Calculated properties

Compound  Space group  Case  Theory  Remark  Result
Ga2AlP3  No. 156  (11-20) surface plane, 5.8 Å thick  PET-OMAD-S (machine-learned potential)  -  surface energy per unit area 0.97 J m-2
TaNb3P4  C2  -  DFT-PBE  -  B_0 192 GPa
Ga2Al5  No. 166  neutral interstitial N (N_{i}), periodic cell with 28 atoms  DFT-PBE  -  DOS within ~0.4 eV of E_F 0.372 states/eV per atom
Ga2PAs  No. 8  neutral P-site vacancy (V_{P}) (site 1 of 2), 32-atom supercell, elemental reference states  DFT-PBE  -  formation enthalpy 3.22 eV
Sn2SSe3  No. 11  2D slab, number of layers: 1  PET-OMat-S+D3(BJ) (machine-learned potential)  -  cleavage energy E_cl 0.34 J m-2
MgCdSe2  No. 122  -  DFT-r2SCAN  doubtful: it includes the strain energy of another functional's geometry  E_f -1.11 eV/atom
In2BAs3  No. 156  Ge atom occupying a B lattice site (Ge_{B}), (0001) biaxial strain ε_∥ = +3% (ordered-cell indexing), 1 of 4 sublattice sites  DFT-PBE  doubtful: the cells may differ in a second way, such as a distortion that only some of them made, so their differences needn't come from the stated change  unit-cell parameter c 10.06 angstrom; average nearest-neighbor distance at the doped site 2.466 angstrom; relative change in volume per atom 0.651 %
Sn3S5Se  Cm  -  PET-OMat-S+D3(BJ) (machine-learned potential)  -  lowest optical phonon frequency at Γ (imaginary shown as negative) 50.16 cm⁻¹